First-principles data

r2SCAN shifted to the HSE06 gap gives CsCr5Se8 (C2/m) a RI at 589 nm (12° from the c axis) of 2.94, a refractive index along the b axis at 589 nm of 3.29 and a refractive index n at 26° from [100] (λ = 589 nm) of 3.53.
r2SCAN+rVV10 shifted to the HSE06 gap gives YTeO3(NO3) (Cmce) a RI at 589 nm (along a) of 1.83, a refractive index along the b axis at 589 nm of 1.86 and a nc(589 nm) of 1.93.
r2SCAN shifted to the HSE06 gap+SOC predicts that Sr2ZnBiN (No. 11) has a nc(589 nm) of 3.62, a refractive index along the b axis at 589 nm of 4.12 and a n(589 nm) for E ⊥ bc of 4.09.
r2SCAN shifted to the HSE06 gap predicts that SrPd2S4 (No. 11) has a RI at 589 nm (10° from the c axis) of 3.62, a refractive index along the b axis at 589 nm of 3.69 and a refractive index n at 28° from [100] (λ = 589 nm) of 3.89.
r2SCAN shifted to the HSE06 gap+SOC predicts that K3AlBi2 (No. 72) has a RI at 589 nm (along a) of 2.99, a refractive index along the b axis at 589 nm of 2.93 and a nc(589 nm) of 3.74.
r2SCAN shifted to the HSE06 gap predicts that KNa2PO2S2 (C2) has a refractive index n at 5° from [100] (λ = 589 nm) of 1.72, a refractive index along the b axis at 589 nm of 1.78 and a refractive index (589 nm, nearly ⊥ ab plane) of 1.87.
r2SCAN+rVV10 shifted to the HSE06 gap gives ZrGeTe3Se (No. 36) a RI at 589 nm (along a) of 4.02, a refractive index along the b axis at 589 nm of 3.79 and a nc(589 nm) of 4.16.
r2SCAN shifted to the HSE06 gap gives Sr2BiVO6 (No. 36) a RI at 589 nm (along a) of 2.01, a refractive index along the b axis at 589 nm of 1.96 and a nc(589 nm) of 2.08.
r2SCAN shifted to the HSE06 gap gives Li3AuO2 (No. 136) a real part of the refractive index at 589 nm with the electric field perpendicular to c of 2.13 and a nc(589 nm) of 2.08.
r2SCAN+rVV10 shifted to the HSE06 gap gives Sm2USe5 (No. 62) a RI at 589 nm (along a) of 3.07, a refractive index along the b axis at 589 nm of 3.54 and a nc(589 nm) of 3.16.
r2SCAN shifted to the HSE06 gap predicts that K2PO4 (No. 14) has a RI at 589 nm (5° from the c axis) of 1.53, a refractive index along the b axis at 589 nm of 1.55 and a RI at 589 nm (almost normal to the bc plane) of 1.60.
r2SCAN+U shifted to the HSE06 gap predicts that MgMn2O4 (I41/a) has a real part of the refractive index at 589 nm with the electric field perpendicular to c of 2.08 and a nc(589 nm) of 2.34.
r2SCAN+U+rVV10 shifted to the HSE06 gap predicts that AgMn5Br12 (No. 12) has a refractive index n at 24° from [100] (λ = 589 nm) of 1.67, a refractive index along the b axis at 589 nm of 1.83 and a RI at 589 nm (33° from the c axis) of 1.95.
r2SCAN shifted to the HSE06 gap predicts that Ra2InO3F (No. 129) has a real part of the refractive index at 589 nm with the electric field perpendicular to c of 1.94 and a nc(589 nm) of 1.93.
r2SCAN+rVV10 shifted to the HSE06 gap predicts that C7H12AgN5S3 (No. 2) has a refractive index n at 30° from [100] (λ = 589 nm) of 1.84, a RI at 589 nm (33° from the c axis) of 1.98 and a principal refractive index at 589 nm (36° from b) of 2.03.
r2SCAN+rVV10 shifted to the HSE06 gap gives C5H4INO (Pna21) a RI at 589 nm (along a) of 1.94, a refractive index along the b axis at 589 nm of 2.06 and a nc(589 nm) of 1.78.
r2SCAN+U shifted to the HSE06 gap gives MgCr3O(PO4)3 (No. 11) a RI at 589 nm (3° from the c axis) of 1.78, a RI at 589 nm (almost normal to the bc plane) of 1.81 and a refractive index along the b axis at 589 nm of 1.82.
r2SCAN shifted to the HSE06 gap predicts that Na2SrPuS4 (No. 10) has a refractive index n at 33° from [100] (λ = 589 nm) of 2.32, a RI at 589 nm (13° from the c axis) of 2.75 and a refractive index along the b axis at 589 nm of 2.82.
r2SCAN+rVV10 shifted to the HSE06 gap predicts that Na3Nd2SmTe6 (C2/m) has a refractive index n for 589 nm light polarised normal to (001) of 2.82, a refractive index along the b axis at 589 nm of 3.15 and a RI at 589 nm (along a) of 3.15.
r2SCAN shifted to the HSE06 gap+SOC gives RbK3Ag2Bi2 (No. 6) a refractive index n at 35° from [100] (λ = 589 nm) of 2.87, a refractive index along the b axis at 589 nm of 3.62 and a RI at 589 nm (48° from the c axis) of 4.50.
r2SCAN+rVV10 shifted to the HSE06 gap predicts that LiTl2NbS4 (Fddd) has a RI at 589 nm (along a) of 2.63, a refractive index along the b axis at 589 nm of 2.65 and a nc(589 nm) of 2.77.
r2SCAN shifted to the HSE06 gap predicts that Ba3TaN3Cl2 (P63cm) has a real part of the refractive index at 589 nm with the electric field perpendicular to c of 2.24 and a nc(589 nm) of 2.17.
r2SCAN+U+rVV10 shifted to the HSE06 gap predicts that K2CuVCl6 (No. 5) has a RI at 589 nm (3° from the c axis) of 2.07, a refractive index along the b axis at 589 nm of 2.10 and a RI at 589 nm (almost normal to the bc plane) of 3.52.
r2SCAN shifted to the HSE06 gap predicts that CaB2O2(OH)4 (No. 15) has a RI at 589 nm (43° from the c axis) of 1.60, a refractive index n at 42° from [100] (λ = 589 nm) of 1.61 and a refractive index along the b axis at 589 nm of 1.62. Experimentally, it has a refractive index of 1.614 (vimsite, at 589 nm, greatest principal value).